{"compound": "Lu5Re2O12", "space_group": "No. 12", "method": "DFT (r2SCAN)", "zz component of the Re electric-field-gradient tensor in its principal axis system [×10²¹ V/m²]": 21.2, "Re quadrupolar asymmetry parameter ηQ": 0.58, "absolute value of the nuclear quadrupole coupling constant of rhenium [MHz]": 995, "highest-frequency Re NQR line [MHz]": 282}
{"compound": "SrCaCuGeSi2", "space_group": "No. 69", "method": "DFT (r2SCAN)", "real part of the dielectric function at 633 nm": 14, "absorptive part ε2 of the complex permittivity for 633 nm light": 13}